{"formula": "wurtzite aluminum nitride", "sg": "P63mc", "case": "(V_N–Zr_Al) defect complex, charge 0, spin 1, about Cs symmetry, nucleus: Al with 3 N at 1.90 to 1.92 Å, 2.93 Å from the atom with the most spin, mean of 2 alike", "xc": "HSE06", "remark": "the isotropic part lacks core polarization", "principal ²⁷Al hyperfine coupling of smallest magnitude [MHz]": 73.3, "intermediate-magnitude principal value of the ²⁷Al hyperfine tensor [MHz]": 74.9, "principal ²⁷Al hyperfine coupling of largest magnitude [MHz]": 97.1}
{"formula": "α-alumina", "sg": "R-3c", "case": "(Ge_Al–C_Al) defect complex, charge +1, spin 1/2, about C3 symmetry, nucleus: Al with 6 O at 1.82 to 2.16 Å, 2.99 Å from the atom with the most spin, mean of 3 alike", "xc": "HSE06", "remark": "the isotropic part lacks core polarization", "principal ²⁷Al hyperfine coupling of smallest magnitude [MHz]": 4.36, "intermediate-magnitude principal value of the ²⁷Al hyperfine tensor [MHz]": 4.73, "principal ²⁷Al hyperfine coupling of largest magnitude [MHz]": 8.05}